Simulation summary

| Compound | Symmetry | Case | Method | DOS within ~0.4 eV of EF [states/eV per atom] |
|---|---|---|---|---|
| CrB-type NiB | - | neutral nickel-site vacancy, periodic cell with 24 atoms | GGA-PBEsol | 0.320 |
| ordered CdSe0.75Te0.25 | P4/mmm, tetragonal | substitutional chlorine on the tellurium site, 1 in every 4 substituted | r²SCAN | 0.065 |